{"compound": "barium antimonide (BaSb₄)", "space_group": "No. 14", "method": "DFT-PBEsol", "average of the 6 shortest interatomic distances from the Ba site [Å]": 3.508}
{"compound": "Ba₂O₈Si₃", "space_group": "No. 12", "method": "DFT-HSE06", "average of the 6 shortest interatomic distances from the Ba site [Å]": 2.742}
{"compound": "barium tantalum oxide (BaTa₂O₆)", "space_group": "No. 12", "method": "DFT-HSE06", "average of the 6 shortest interatomic distances from the Ba site [Å]": 2.667}
{"compound": "BaTaO2", "space_group": "C2/m", "method": "DFT-r2SCAN", "average of the 6 shortest interatomic distances from the Ba site [Å]": 2.774}